With HSE, we obtain for cubic barium bismuthate (Fm$\bar{3}$m) a calculated band-gap energy of 0.3 eV. Calculations on Ba3 Li1 O6 Ta1 (R$\bar{3}$c) with HSE yield a calculated band-gap energy of 4.9 eV. Calculations on Ge1 Te8 V4 (F$\bar{4}$3m) with HSE yield a calculated band-gap energy of 0.0 eV. With HSE, we obtain for C$_{15}$H$_{12}$N$_{2}$O$_{6}$ (P$\bar{1}$) a calculated band-gap energy of 3.9 eV. With HSE, we obtain for KAlSiO4 (P31c) a calculated band-gap energy of 6.3 eV. Calculations on La2 Li2 S1 Sb2 (I4/mmm) with HSE yield a calculated band-gap energy of 0.1 eV. With GW (G0W0@r2SCAN), we obtain for zinc oxysulfate (P2$_{1}$/m) a calculated band-gap energy of 6.8 eV. With GW (G0W0@r2SCAN), we obtain for O4 Sn3 Sr1 (P$\bar{6}$2c) a calculated band-gap energy of 2.9 eV.